{"formula": "ordered CsMnSn0.5Ge0.5F3", "sg": "C222_1", "xc": "r²SCANh", "net magnetic moment μ [μ_B/atom]": 0.00}